{"compound": "Ti₂Mg₃O₇", "space_group": "P1̄", "method": "r²SCAN", "magnetic moment [μ_B/atom]": 0.00}
{"compound": "LaCu3SeS2", "space_group": "Pnma", "method": "HSE06+D3", "magnetic moment [μ_B/atom]": 0.00}
{"compound": "Zn₃Co₈Ge₅", "space_group": "Pm3̄m", "method": "r²SCAN", "magnetic moment [μ_B/atom]": 0.32}
{"compound": "Sn₄Ta₃Hf₆C₆", "space_group": "P3̄m1", "method": "DFT-LDA", "magnetic moment [μ_B/atom]": 0.00}